r²SCAN run on amorphous Ta₃N₅ with one added Ge atom, q = +4, average of the lowest-energy sites of the cells (remark: this method missed its lab check; a learned potential made the glass) finished: distance between Ge and the closest atom = 1.82 Å